First-principles data

Compound & Theory & Effective mass of electrons [m_e] \\
\hline
mullite-type LaMn$_2$O$_5$ & r2SCAN+U & 6.30 \\